Within HSE06, Rh3NiGa2 (P-3m1) is found to have a mean atomic volume of 13 Å^3/atom.
Within LDA, BeInAlSe2S2 (C2) is found to have a calculated bandgap of 1.7 eV.
Within r²SCAN, ReTiMo2Te8 (Pmm2) is found to have a total magnetic moment per atom of 0.1 μB per atom.
Cu2ZnSnSe2S2 (Cmm2) was studied in r²SCAN, where its formation enthalpy equals -0.5 eV atom⁻¹.